Calculated properties

At the optB88-vdW level, a Sn_Si center (site 1 of 3) in PtNi2Si3 (R3m, #160) (1 out of 12) (remark: doubtful: it includes the strain energy of another functional's geometry) shows a ΔE_sub of 0.62 eV.
According to rVV10, vanadium at the Nb position (4-fold site) in Nb2W2S5Te3 (Pm, #6) (1 out of 4) has a ΔE_sub of 0.49 eV.
At the DFT (LDA) level, Ag substituting for Al in AlB2 (P6/mmm) (1 in 24) (remark: doubtful: it includes the strain energy of another functional's geometry) shows a ΔE_sub of 2.06 eV.
According to rev-vdW-DF2, Sn substituting for Ga (12-fold site) in AgGa6 (P4/mmm) (1 in 24) (remark: doubtful: it includes the strain energy of another functional's geometry) has a ΔE_sub of 0.28 eV.
According to PET-MAD-S 1.6 (machine-learned potential), a Se_Zn center (site 3 of 3) in α-Zn3P2 (P42/nmc, #137) (1 out of 24) has a ΔE_sub of 1.78 eV.
At the mBEEF level, vanadium at the Ta position in Ta2RhC (R-3m, #166) (1 out of 14) (remark: doubtful: it includes the strain energy of another functional's geometry) shows a ΔE_sub of 0.11 eV.
According to DFT-HSE06, P substituting for Si (site 7 of 10) in SnGe3Si10 (R3m) (1 in 30) has a ΔE_sub of 0.47 eV.
At the DFT-r2SCAN level, a Ta_Ti center in Ca4TiN4 (P-1, #2) (1 out of 4) shows a ΔE_sub of 0.78 eV.
According to DFT-r2SCAN, an I_Te center (site 1 of 2) in LaYCu2O2Te2 (P4mm, #99) (1 out of 8) has a ΔE_sub of 0.58 eV.
At the r²SCAN-L level, a W_Sn center in L12 Pd3Sn (Pm-3m, #221) (1 out of 8) shows a ΔE_sub of 2.34 eV.
According to MS-B86bl, a Bi_Te center in ordered InTe0.25S0.75 (Pm, #6) (1 out of 4) (remark: doubtful: it includes the strain energy of another functional's geometry) has a ΔE_sub of 1.62 eV.
According to DFT-r2SCAN, a Sn_P center (next to 1 Ga and 3 In) in In4GaP2As3 (P1, #1) (1 out of 6) (remark: doubtful) has a ΔE_sub of 1.77 eV.
At the SevenNet-0 (machine-learned potential) level, Ag substituting for Zn in Gd2ZnO4 (C2/m) (1 in 4) shows a ΔE_sub of 2.23 eV.
According to DFT-HSE06, a Si_As center in ScPd4As2 (P42/mnm, #136) (1 out of 8) has a ΔE_sub of -0.52 eV.
At the DFT (LDA) level, an Ag_Au center in MnPd9Au2 (P4/mmm, #123) (1 out of 4) (remark: doubtful: it includes the strain energy of another functional's geometry) shows a ΔE_sub of 0.13 eV.
According to PET-OMat-S (machine-learned potential), an Ag_Pd center in SrPdP (P213, #198) (1 out of 8) has a ΔE_sub of 1.14 eV.